DFT results

r2SCAN+rVV10 run on HF adsorbed on fluorinated β-Ga2O3(010) with 2.9 terminal and 8.7 bridging F per nm², molecularly adsorbed at 0.73 per nm² (remark: the surface is metastable, as it has a lower form) finished: shortest F(adsorbate)-Ga(surface) bond length = 1.95 Å, minimum H···F distance of the F–H···F hydrogen bonds donated by the adsorbate = 1.29 Å, largest Δr(F–H) upon adsorption = 0.119 Å